Within HISS, a Si dangling bond (backed by two N and one O) with added S near the interface of SiO2 on Si3N4 (distance from interface 2 into the amorphous Si3N4: 0.7 Å) (remark: one site in one model; a lower structure may be missing; the passivant also bonds to other atoms; a nearby site is lower; a lower state of another sort isn't counted; the same calculation in HSE06 missed its lab check) is found to have a (+1/0) charge transition level above the VBM of amorphous Si3N4 of 0.25 eV.